Simulation summary

TaNiB2 (space group Pnma)
functional: r2SCAN meta-GGA
shear elastic modulus: 197 GPa
Young's modulus E: 486 GPa
negative ratio of transverse to axial strain: 0.23
density: 11.5 g/cm^3
bulk modulus B: 302 GPa
universal elastic anisotropy index: 0.13
experiment: TaNiB2 (phase not stated): density 10.1 g/cm³

spinel CaFe₂O₄
functional: r²SCAN+U
cell volume per atom: 12 Å^3/atom

Ca₂Mg₃Ir₂ (space group C2/m)
functional: r2SCAN meta-GGA
shear elastic modulus: 31.4 GPa
Young's modulus E: 80.8 GPa
negative ratio of transverse to axial strain: 0.29
density: 5.92 g/cm^3
bulk modulus B: 61.6 GPa
universal elastic anisotropy index: 0.66

MnCoAs₂ (space group P3̄m1)
functional: r2SCAN meta-GGA
magnetic moment: 1.1 μB/atom

LaCeAg₂O₂Se₂ (space group P4mm)
functional: r2SCAN meta-GGA
Ce 5d orbital occupancy per atom: 1.2
DOS-weighted average of E − E_VBM over occupied Ce 5d states: -4.85 eV
Ce 4f orbital occupancy per atom: 1.2
DOS-weighted average of E − E_VBM over occupied Ce 4f states: -0.46 eV
O 2p orbital occupancy per atom: 4.7
DOS-weighted average of E − E_VBM over occupied O 2p states: -4.59 eV

PbIBr₂ (space group C2/m)
functional: r²SCAN+rVV10
electron effective mass parallel to the layers: 3.7 mₑ
electron density-of-states effective mass: 8.3 mₑ
effective DOS Nc (T = 300 K): 6e+20 cm^-3
energy of the next conduction band above the lowest one: 1.21 eV
hole eff. mass: 2.1 mₑ
effective hole mass in the layer plane: 1.4 mₑ

ZrSn₂Se₄ (space group Pbam)
functional: r²SCAN+rVV10
cell volume per atom: 28 Å^3/atom

V₅W₂Cr₂ (space group P1̄)
functional: r2SCAN meta-GGA
C45: -16.2 GPa
C46: -15.0 GPa
C56: -3.9 GPa

CsInI4 (space group P21/c)
functional: r²SCAN+rVV10
first-order pressure coefficient of the electronic gap: -111 meV/GPa
calculated change in band gap per unit volumetric strain: 1.15 eV
calculated dE_g^dir/d ln V: 1.34 eV
bulk modulus B: 10.3 GPa

NaHg5 (space group Cmmm)
functional: r2SCAN meta-GGA
mercury 5d density of states at the Fermi energy per eV per mercury atom: 0.006

C13H13BrN2O5 (space group P21)
functional: r²SCAN+rVV10
cell volume per atom: 10 Å^3/atom

BaMg₂Zn₉ (space group R3̄m)
functional: r2SCAN meta-GGA
avg. Bader vol. (Ba): 23.9 Å³
avg. Bader vol. (Mg): 7.3 Å³
avg. Bader vol. (Zn): 19.4 Å³

Ba₂CeAlS₅ (space group Cmc2₁)
functional: r²SCAN+rVV10
formation enthalpy: -2.2 eV per atom

LaSnS₃ (space group Pnma)
functional: r2SCAN meta-GGA
formation enthalpy: -1.4 eV per atom

ScNi2In2 (space group P-3m1)
functional: r2SCAN meta-GGA
spectral position of the reflectivity minimum: 520 nm
reflectance at the dip minimum: 43 %

CePo₂ (space group P4/nmm)
functional: r²SCAN+rVV10
magnitude of ms(Ce) with SOC: 1.08 Bohr magnetons